r2SCAN meta-GGA gives CaAg3Ga2 in P6/mmm a states at the Fermi level per eV per atom of its element (Ca 3d) of 0.49, a states at the Fermi level per eV per atom of its element (Ag 4d) of 0.057, a states at the Fermi level per eV per atom of its element (Ga 4s) of 0.090 and a states at the Fermi level per eV per atom of its element (Ga 4p) of 0.44.